DFT results

We ran r2SCAN+rVV10 on Cu2ZnSnTe2S2 in C2 and found that its bulk modulus K is 66 GPa. When MgCd2ZnTe4 in I-4 is calculated with r2SCAN+rVV10, the bulk modulus K is 44 GPa.